Within optB88-vdW//rev-vdW-DF2, a (201)-oriented surface of cobalt silicide (CoSi) (#198) (outer planes as cut: Co/Si/Si/Si at depths of 0.0/0.2/0.4/0.8 Å) (remark: not checked against measurements) is found to have a surface energy σ (at mid-range chemical potentials) of 2.32 J m⁻².
a free-standing (101) film of 6 cation layers cut from rutile (P42/mnm) TiO2 (2×1 cell, with 5 HF taken up on each face per 50 Å² cell) was studied in PBEsol on r²SCAN+rVV10 geometries (remark: not checked against measurements), where its surface energy σ (mean of both faces, relative to the crystal and free HF at 0 K) equals -1.09 J m⁻² and its reaction energy per HF taken up by the bare film (negative if exothermic) equals -1.386 eV.
a Rh(465) slab (#225) (unreconstructed, vicinal to (111)) was studied in r²SCAN+rVV10 on rescaled PBEsol geometries (remark: not checked against measurements; run without spin, though a magnetic state lies lower), where its surface energy σ equals 2.85 J m⁻².
A (213)-oriented surface of NbAl3 intermetallic (#139) (outer planes as cut: Al/Al/Al/Nb at depths of 0.0/0.4/0.7/1.1 Å, axes: 3.8 × 3.8 × 8.6 Å) was studied in optB88-vdW//rev-vdW-DF2 (remark: not checked against measurements), where its surface energy σ (at mid-range chemical potentials) equals 1.87 J m⁻².